Calculated properties

crystal & symmetry & system & method & remark & result \\
\hline
Ca$_4$Pt$_4$ZnCd & Pmmm & 1 + 1 superlattice & HSE06 & - & N(E) within ~0.4 eV of E$_F$ 0.320 states/eV per atom \\
L12 TaRh$_3$ & - & - & r2SCAN & - & N(E) within ~0.4 eV of E$_F$ 0.550 states/eV per atom \\
HfTiNb$_4$ & C2/m & 2 + 2 superlattice & HISS & doubtful: this method may have relaxed the cell to another structure than the given one & cell volume per atom 18.7 Å³/atom \\
MnFeW$_2$P$_4$ & P$\bar{6}$m2 & 2 + 2 superlattice & WC & doubtful: it includes the strain energy of another functional's geometry & formation energy -0.54 eV/atom \\